AlCrMg14O16 (Pmmm) / r²SCAN+U shifted to the HSE06 gap / calculated absorption onset relative to the band gap: 0.20 eV / direct absorption onset at α = 10 μm⁻¹: 5.40 eV / linear absorption coefficient (direct transitions, 589 nm): 2.1 per μm / photovoltaic efficiency limit of a 0.5 μm film from direct optical transitions: 21.3 %
AuSe3TlU (Cmcm) / r²SCAN+rVV10 shifted to the HSE06 gap / calculated absorption onset relative to the band gap: 0.56 eV / direct absorption onset at α = 10 μm⁻¹: 2.23 eV / linear absorption coefficient (direct transitions, 589 nm): 2.3 per μm / photovoltaic efficiency limit of a 0.5 μm film from direct optical transitions: 13.8 %
InLa5S8 (I-4) / r²SCAN shifted to the HSE06 gap / calculated absorption onset relative to the band gap: 0.55 eV / direct absorption onset at α = 10 μm⁻¹: 2.18 eV / linear absorption coefficient (direct transitions, 589 nm): 5.2 per μm / photovoltaic efficiency limit of a 0.5 μm film from direct optical transitions: 16.2 %
Pm2Rb3ScTe6 (C2/m) / r²SCAN+rVV10 shifted to the HSE06 gap (remark: 4f levels left out) / calculated absorption onset relative to the band gap: 0.68 eV / direct absorption onset at α = 10 μm⁻¹: 2.62 eV / linear absorption coefficient (direct transitions, 589 nm): 0.00 per μm / photovoltaic efficiency limit of a 0.5 μm film from direct optical transitions: 8.8 %
CdS5Sr2Zr (Cmc2_1) / r²SCAN shifted to the HSE06 gap / calculated absorption onset relative to the band gap: 0.32 eV / direct absorption onset at α = 10 μm⁻¹: 3.32 eV / linear absorption coefficient (direct transitions, 589 nm): 0.63 per μm / photovoltaic efficiency limit of a 0.5 μm film from direct optical transitions: 16.2 %
F6NaPuTl2 (C2/m) / r²SCAN shifted to the HSE06 gap / calculated absorption onset relative to the band gap: 1.25 eV / direct absorption onset at α = 10 μm⁻¹: 6.75 eV / linear absorption coefficient (direct transitions, 589 nm): 0.00 per μm / photovoltaic efficiency limit of a 0.5 μm film from direct optical transitions: 3.8 %
trigonal GST427 / r²SCAN+rVV10 shifted to the HSE06 gap / calculated absorption onset relative to the band gap: 0.05 eV / direct absorption onset at α = 10 μm⁻¹: 1.07 eV / linear absorption coefficient (direct transitions, 589 nm): 150 per μm / photovoltaic efficiency limit of a 0.5 μm film from direct optical transitions: 15.8 %
Br2ClRb (R3m) / r²SCAN+rVV10 shifted to the HSE06 gap / calculated absorption onset relative to the band gap: 0.32 eV / direct absorption onset at α = 10 μm⁻¹: 3.60 eV / linear absorption coefficient (direct transitions, 589 nm): 0.00 per μm / photovoltaic efficiency limit of a 0.5 μm film from direct optical transitions: 1.1 %